Calculated properties

formula & space group & case & functional & remark & result \\
\hline
Ba-Pd-Zn compound BaPd$_{2}$Zn & R$\bar{3}$m & - & SevenNet-l3i5 (machine-learned potential) & - & enthalpy of formation -0.6 eV per atom \\
Ti$_{2}$NiSi$_{2}$ (titanium nickel silicide) & P4/mbm & - & r²SCAN & - & basal-plane ρ$_{e}$-ph at 300 K 48.28 μΩ-cm; phonon-limited resistivity along the c axis at 300 K 50.30 μΩ-cm; electron-phonon coupling strength λ 0.245; electronic mean free path ℓ at 300 K 5.066 nm \\
YScGe (yttrium scandium germanide) & P4/nmm & - & vdW-DF3-opt2 & - & volume 23 Å3/atom \\
InAlSeS & P3m1 & - & HSE06+D3 & - & volume 26 Å3/atom \\
InGa6P7 & R3m & -2% biaxial strain in the (0001) plane & HSE06 & - & lattice strain Δd/d$_{0}$ of the (0001) planes 0.935 % \\
Al$_{4}$PAs$_{2}$Sb & P$\bar{4}$2m & - & PBEsol & - & volume 24 Å3/atom \\
BaMgTe$_{2}$ (barium magnesium telluride) & R3m & - & r²SCAN & doubtful & effective mass of electrons 0.60 mₑ \\
Ti$_{2}$AlN (titanium aluminum nitride) & P6$_{3}$/mmc & -1% biaxial strain parallel to (0001) & PBEsol & without LO-TO splitting & highest-frequency Γ mode without LO–TO splitting 630 1/cm \\
alpha-MoCl3 & C2/m & - & LC-ωPBE & - & theoretical band gap 9.2 eV \\
Ga4Te3Se & P3m1 & +2.25% shear strain between [0001] and [11-20] & MACE-MPA-0+D3(BJ) (machine-learned potential) & without LO-TO splitting & highest-frequency Γ mode without LO–TO splitting 257 1/cm \\
Ti2TaCu & P4/mmm & - & PBEsol & without LO-TO splitting & highest-frequency Γ mode without LO–TO splitting 250 1/cm \\
InAl5As4P2 & P3m1 & - & mTASK & - & hole effective mass m$_{h}$* harmonically averaged over directions 0.407 mₑ \\